Computed values

According to HSE06-D3(BJ)//r2SCAN+rVV10, the reaction HfCl4 → HfCl3* + Cl* at a full inhibitor layer of HCOOH (bound by HCOOH + OH* → CHO2* + H2O; 6.7 per nm²), less one molecule per cell, on a-HfO2 with a surface OH coverage of 6.7 per nm² (1.19 nm² cell) (remark: not checked against measurements; from a constrained structure, not a true saddle; one patch of a glass that a learned potential made) has a transition-state energy (relative to the separated reactants) of -0.57 eV, an activation barrier (from the adsorbed state) of 0.82 eV and a shift of the transition-state energy by the inhibitor (inhibited less uninhibited surface, each at its best site) of 1.80 eV.